DFT results

[LAK on r2SCAN geometries] amorphous InGaZnO₄ quenched at 3 K/ps, O atom (bonded to 2 In and 2 Zn; 2.51 Å from the defect) at an O vacancy (charge 0; the missing O was bonded to 2 In and 1 Zn; nearest metals In at 1.8 Å, In at 1.9 Å, Zn at 2.0 Å, Ga at 3.0 Å and Zn at 3.4 Å) (remark: such values missed their lab check; a learned potential made the glass): ¹⁷O quadrupole coupling C_Q (eQV_zz/h) = -4.31 MHz
[DFT (r2SCAN)] TaSi2 (P6222), interstitial F, most stable site, F next to 1 Si and 2 Ta (remark: rough, from a coarse k-mesh): Ω_rel = 13.0 Å^3
[RPBE//rev-vdW-DF2] SiClOH on the Si-terminated (110) surface of Mo₃Si (remark: the same calculation in rev-vdW-DF2 missed its lab check): formation energy with H₂O(g), SiH₄(g), HCl(g) and H₂(g) as reference species = -1.66 eV
[HSE06+rVV10 on r2SCAN+rVV10 geometries] single Fe atom on freestanding pristine monolayer 1H-MoSe₂ (remark: the same calculation in r2SCAN+rVV10 missed its lab check): depth of the deepest binding site below the free-atom energy (positive if bound) = 0.73 eV, penetration transition-state energy vs. free atom = 0.12 eV